Calculated properties

Mg4Pt2GaSn (P-6m2) by r2SCAN → volume 18.6 Å³ per atom
Na3GaI4 (I4/mmm) by PBEsol → volume 33.0 Å³ per atom
Bi3RuTi2O9 (P-3m1) by PBEsol → volume 12.2 Å³ per atom
NbAl4 (I4/m) by LDA → volume 15.7 Å³ per atom